{"formula": "Ge3F8(011) slab", "sg": "P21/c", "case": "outermost layer Ge, subsurface F", "xc": "r2SCAN+rVV10", "occupied surface-state energy referenced to the valence band top [eV]": 0.30, "tensile surface stress τ averaged over in-plane directions [N/m]": 0.3}
{"formula": "Ca2ScSbO6", "sg": "P21/c", "case": "antisite scandium on the calcium sublattice, at the defect's most favorable μ limit", "xc": "r2SCAN with HSE06 band edges", "remark": "further charges may be stable", "midgap formation energy [eV]": 0.43}
{"formula": "bismuth indate (BiInO3)", "sg": "C2/c", "case": "(111) slab, outermost layer half a plane of O, subsurface Bi, from the bulk band edges", "xc": "r2SCAN", "electron affinity [eV]": 2.7}
{"formula": "rocksalt praseodymium monoxide(110) slab", "case": "outermost layer half a plane of PrO, subsurface PrO", "xc": "r2SCAN", "out-of-plane displacement of outer praseodymium atoms (positive away from the slab centre) [Å]": -0.12, "out-of-plane displacement of outer oxygen atoms (positive away from the slab centre) [Å]": -0.15}
{"formula": "Li2TaNbO6", "sg": "R3", "case": "tantalum vacancy", "xc": "HSE06", "(+3/+2) level relative to the valence band maximum [eV]": 0.63, "(+3/+2) level's depth below the conduction band minimum [eV]": 4.53, "(0/−5) level relative to the valence band maximum [eV]": 2.42, "(0/−5) level's depth below the conduction band minimum [eV]": 2.73}
{"formula": "Ge0.75Cu0.25Se", "sg": "Pnma", "case": "random alloy", "xc": "r2SCAN+rVV10", "remark": "The cell didn't keep the structure that is given, since its atoms moved up to 1.3 Å from their sites, so its values are those of a distorted form", "average volume per atom [Å³/atom]": 22}
{"formula": "magnesium tungsten oxide (MgWO4)", "sg": "P2/c", "case": "(001) slab, outermost layer O, subsurface O", "xc": "r2SCAN", "tensile surface stress τ averaged over in-plane directions [N/m]": 1.3}
{"formula": "alpha-BaHf(PO4)2(001) slab", "case": "outermost layer half a plane of Ba, subsurface O, from the bulk band edges", "xc": "HSE06", "electron affinity [eV]": -1.4}
{"formula": "sapphire (aluminium oxide)", "case": "carbon-for-aluminum substitution adjacent to a hydrogen interstitial defect", "xc": "r2SCAN", "remark": "C_Al–H_i(-2) has rearranged away from the named sites; the host may rearrange around C_Al–H_i(-3)", "(−2/−3) level relative to the valence band maximum [eV]": 5.63}
{"formula": "NiC2O4", "sg": "P21/c", "xc": "r2SCAN+U", "theoretical energy gap [eV]": 3.8}
{"formula": "MnRuO4", "sg": "I41md", "case": "(110) surface, ending in 2 O over MnRu", "xc": "r2SCAN", "surface energy γ [J m-2]": 1.5}
{"formula": "GdIn3(110) slab", "sg": "Pm-3m", "case": "outermost layer half a plane of In, subsurface GdIn", "xc": "r2SCAN", "out-of-plane displacement of outer indium atoms (positive away from the slab centre) [Å]": -0.13}
{"formula": "Ba2La2NiTe2O12(0001) slab", "sg": "R-3", "case": "outermost layer Ba, subsurface 3 O, from the bulk band edges", "xc": "HSE06", "electron affinity [eV]": 0.8}
{"formula": "zinc-blende InSb", "sg": "F-43m", "case": "Sb on In's site, in the growth that favours it most", "xc": "r2SCAN+rVV10 with HSE06 band edges", "remark": "further charges may be stable", "midgap formation energy [eV]": 1.06}
{"formula": "ordered In0.5Ga0.5N", "sg": "I-42d", "case": "iron-for-gallium substitution, assuming phase equilibrium with the bulk decomposition products", "xc": "r2SCAN with HSE06 band edges", "midgap formation energy [eV]": 0.47}
{"formula": "MnCoGa2(001) slab", "sg": "P4/mmm", "case": "outermost layer Ga, subsurface Co", "xc": "r2SCAN", "WF [eV]": 3.7}
{"formula": "calcium arsenate fluoride (Ca5(AsO4)3F)", "sg": "P-1", "case": "(100) slab, outermost layer half a plane of Ca, subsurface 2 O, O and Ca3As3O4F", "xc": "r2SCAN", "out-of-plane displacement of outer calcium atoms (positive away from the slab centre) [Å]": -0.27}
{"formula": "GdV0.5Fe0.5O3", "sg": "Pnma", "case": "random alloy", "xc": "HSE06", "theoretical energy gap [eV]": 2.1}
{"formula": "LaAg8Al4(110) slab", "sg": "I4/mmm", "case": "outermost layer 2 Ag, subsurface 2 Ag and LaAl2", "xc": "r2SCAN", "WF [eV]": 4.3}
{"formula": "SrP15", "sg": "P-1", "xc": "r2SCAN+rVV10", "layer-to-layer distance in the crystal [Å]": 11.18, "distance of closest approach between atoms of different layers [Å]": 3.11}
{"formula": "cubic zirconium(IV) nitride", "case": "one nitrogen and one zirconium atom with their lattice sites swapped, charge: 0", "xc": "r2SCAN", "remark": "ends as another defect, in which an exchanged atom lies far from the site that it was given", "total energy change on exchanging the positions of two nearby atoms [eV]": 15.64}
{"formula": "Zr5Sb3S", "sg": "P63/mcm", "case": "dilute Sn impurity", "xc": "r2SCAN", "remark": "it replaces Sb", "heat of solution ΔH_sol at the solubility limit [eV]": -0.03, "solute relaxation volume [Å³ per solute atom]": 0.5}
{"formula": "W0.25Cr0.75B", "sg": "I41/amd", "case": "randomly substituted solid solution", "xc": "r2SCAN", "average magnitude of the local Cr spin moment (atomic spheres) [μB]": 0.73}
{"formula": "bismuth(III) telluride (Bi2Te3)", "sg": "C2/m", "xc": "r2SCAN+rVV10 with HSE06 band edges", "n-type doping limit below the CBM [eV]": -0.09}